Pt substituting for one Mo atom 2.3 Å beneath the stepped Mo(321) surface; rev-vdW-DF2 (remark: this method missed its lab check on pure metals); energy to replace one molybdenum atom with platinum using the elemental solids as reservoirs 0.68 eV; energy of the impurity at this site relative to the same kind of site 4.0 Å deep (negative means more stable here) 0.41 eV
one O atom replacing one Si atom 4.5 Å under the Si-terminated (111) face of CoSi2, O does not stay on-site when relaxed; rev-vdW-DF2 (remark: this method missed its lab check on pure metals; the thin clean slab is slightly more stable with its upper planes slid; in this small cell a structure with slid planes lies lower); substitution energy of O for Si (O referenced to gas-phase H2O minus H2, Si to solid Si) 2.68 eV
Br in place of one Si atom in the top plane of the Mo/Si-terminated tetragonal MoSi2(110) surface, Br relaxes off the site; rev-vdW-DF2 (remark: this method missed its lab check on pure metals); substitutional formation energy E_f (μ_Br from gaseous HBr minus 1/2 H2, μ_Si from bulk solid Si) -0.63 eV; energy of the impurity at this site relative to the same kind of site 4.5 Å deep (negative means more stable here) -4.45 eV
substitutional Br at the Si site 4.4 Å below the Co/Si-terminated CoSi(100) surface; BEEF-vdW on rescaled rev-vdW-DF2 geometries (remark: the same calculation in rev-vdW-DF2 missed its lab check on pure metals; the clean slab may be magnetic); substitutional formation energy E_f (μ_Br from gaseous HBr minus 1/2 H2, μ_Si from bulk solid Si) 5.45 eV
C replacing one Rh atom at a depth of 0.5 Å in Si-terminated RhSi(011) (MnP structure), carbon atom shifts off its nominal site on relaxing, crystal axes b < a < c; RPBE on rescaled rev-vdW-DF2 geometries (remark: the same calculation in rev-vdW-DF2 missed its lab check on pure metals); substitutional defect formation energy (μ_C from gaseous CH4 minus 2 H2, μ_Rh from bulk solid Rh) 5.10 eV
substitutional B at a top-layer Al site of the Al/Ru-terminated RuAl(110) surface; rev-vdW-DF2 (remark: this method missed its lab check on pure metals); substitutional incorporation energy (B source: gaseous BH3 minus 3/2 H2, Al sink: crystalline Al) 0.41 eV; energy of the impurity at this site relative to the same kind of site 4.2 Å deep (negative means more stable here) -0.50 eV
Mo in place of one N atom in the top plane of the TiN(100) surface, Mo does not stay on-site when relaxed; r2SCAN+rVV10 on rescaled rev-vdW-DF2 geometries (remark: the same calculation in rev-vdW-DF2 missed its lab check on pure metals); substitution energy (Mo taken from solid Mo, N returned to gaseous NH3 minus 3/2 H2) 5.26 eV; energy of the impurity at this site relative to the same kind of site 4.3 Å deep (negative means more stable here) -5.16 eV
Cu(100) slab with a single In-for-Cu substitution at 5.4 Å depth; rev-vdW-DF2 (remark: this method missed its lab check on pure metals); substitutional incorporation energy (In source: gaseous InH3 minus 3/2 H2, Cu sink: crystalline Cu) -1.75 eV